Calculated properties

crystal  symmetry  system  functional  AMSET electron drift mobility at T = 300 K [cm2/V·s]  AMSET thermopower at n = 10¹⁹ cm⁻³ and T = 300 K [uV/K]  (S²σ)_max (n-type, T = 300 K, AMSET) [μW/(cm K²)]
Sc2MoO6  P4_2/mnm  temperature: 300, carriers: electrons, doping: 19  AMSET in r²SCAN with spin-orbit coupling  9  -414  19.3